DFT results

fluorite-type SrCl2 (space group Fm-3m) by diffusion Monte Carlo on cohesion (with LDA's fixed nodes, against r2SCAN+rVV10) -> correction by diffusion Monte Carlo to the cohesive energy -0.11 eV per atom
Ru3Pt (space group P-6m2) by r2SCAN -> density 14.81 g/cm³, energy above competing phases 22 meV/atom, cohesive energy 6.14 eV/atom, states at Fermi level 0.76 per eV per atom
Bi4MnFe3O12 (space group P1, No. 1) by derived from the RPA on the spins' coupling (on r2SCAN+U's orbitals) -> lead of the best antiparallel order over parallel spins by the RPA 108 meV per magnetic atom
BaRu2O6 (space group P-31m) by r2SCAN -> density 5.38 g/cm³, energy above competing phases -36 meV/atom, cohesive energy 5.17 eV/atom